Computed values

We ran MS-B86bl on InGaPAs in R3m (-4.5% biaxial strain in the (0001) plane) and found that its E_strain is 45.76 meV/atom and its direction-averaged in-plane stress σ_ip (positive for tension) is -6.917 GPa.
We ran hybrid DFT (HSE06) on MgAuPd2 in P4/mmm and found that its lowest zone-center optical phonon frequency (negative if imaginary) is 99.28 cm^-1.